r²SCAN+rVV10 gives fluorinated rutile GeO₂(110) (5.6 terminal F/nm², 5.6 bridging F/nm²) after replacement of 5.6 O/nm² with 2 F each (surface area of 1.07 nm² per cell) (remark: a rebuilt layer, which a real surface needn't reach; sensitive to the slab's thickness) a mean F-Ge bond length (added F bonded to 1 Ge) of 1.683 Å.